DFT results

With r2SCAN, we obtain for Cd2MnOsO6 (P21/m) a calculated least direct gap of 0.57 eV.
Calculations on HfNaON (P21/m) with r2SCAN yield a formation energy of -2.2 eV per atom.
With r2SCAN+rVV10, we obtain for B3O4Cl (C2) a net magnetic moment of 0.0 μB per atom.
With r2SCAN+U, we obtain for FeMnAcSrO6 (P4/nmm) a formation energy of -2.7 eV per atom.
Calculations on Au3Cs2S2I (R-3m) with PBE yield a density of 5.40 g/cm³, an energy above competing phases of 13 meV/atom and a cohesive energy of 3.02 eV/atom.
With r2SCAN, we obtain for SnNi2Zr6 (Immm) a largest atomic moment of 0.14 μB, a magnetisation of 0.09 T, a size of the spin polarisation at Fermi level of 11 % and a lead of parallel spins over the best other order of 1 meV per magnetic atom.
With PET-MAD corrected by r2SCAN, by classical dynamics at 300 K, we obtain for TaO(PO4) (P4/n) (temperature: 1200) a linear thermal expansion at 300 K in dynamics under a potential corrected by DFT of 2.3 10⁻⁶/K.
Calculations on MoSrO3 (P21/m) with r2SCAN+U yield a calculated least direct gap of 0.72 eV.
With r2SCAN, we obtain for Sn2MgGd2 (P4/mbm) a volume of 27 Å³ per atom.
With HSE06, we obtain for ordered CoI1.5Cl0.5 (C2) a calculated least direct gap of 3.41 eV and a density of 3.82 g/cm³.
Calculations on Fe2O3 (Cmc21) (transition: Néel) with r2SCAN+U fit to orders yield a Curie-Weiss temperature by the fit to orders of -1725 K. In the lab, Fe2O3 (hematite, R-3c) shows a Curie-Weiss temperature of -2000 K.
With HSE06, we obtain for Bi3MgCaLi5 (Cm) a calculated band gap of 1.2 eV.
With r2SCAN+D4, we obtain for RhO2H (Pca21) a volume of 8 Å³ per atom.
With r2SCANh, we obtain for chalcopyrite CuBSe2 a net magnetic moment of 0.0 μB per atom.
Calculations on Sc2O2S (P63/mmc) with r2SCAN+rVV10 yield a formation energy of -3.4 eV per atom. In experiments on it, the formation enthalpy is -1828 kJ/mol (hexagonal, 298 K).
With HSE06, we obtain for K2AgBi (P63/mmc) a calculated band gap of 0.0 eV.
With r2SCAN, we obtain for CrFe5KS7 (Cm) a formation energy of -0.7 eV per atom.
Calculations on AlTlTe2 (I4/mcm) with r2SCAN yield a volume of 32 Å³ per atom.
With r2SCAN, we obtain for Mn5Na6Se8 (C2) a formation energy of -1.1 eV per atom.
With PBE, we obtain for Zr3Ge2 (P4/mbm) a density of 7.11 g/cm³, an energy above competing phases of -5 meV/atom, a cohesive energy of 6.04 eV/atom and a states at Fermi level of 0.83 per eV per atom.
Calculations on antiperovskite Mn3AgN (Pm-3m) with r2SCAN yield a net magnetic moment of 2.2 μB per atom.
With r2SCAN+rVV10, we obtain for SnTiAl2O6 (P-3) a density of 4.51 g/cm³, an energy above competing phases of 64 meV/atom and a cohesive energy of 6.22 eV/atom.
Calculations on MoCrSr2O6 (I4/m) with r2SCAN+U yield a largest atomic moment of 2.30 μB, a magnetisation of 0.00 T and a lead of parallel spins over the best other order of -60 meV per magnetic atom.
Calculations on VMn2O6 (Pbcn) with r2SCAN+U yield a volume of 10 Å³ per atom.